DFT results

crystal, system, theory, remark, O 1s BE shift (initial state only) vs. mean O BE of the defect-free film [eV], initial-state chemical shift of the O 1s XPS binding energy from the same atom's defect-free value [eV]
amorphous InGaZnO4 of low density (5.53 g/cm³), "O atom (bonded to 2 Ga and 1 Zn; 2.81 Å from the defect) at interstitial H (charge -1; as H on metal; nearest metals Zn at 1.8 Å, In at 1.9 Å, Ga at 2.6 Å, Zn at 2.7 Å and Ga at 3.4 Å)", r²SCAN, "not checked against measurements; a learned potential made the glass; usually not the lowest form at this charge; without the cell's charged background, about 0.2 eV higher per unit of positive charge; with the core hole its sign may differ", 0.18, -0.12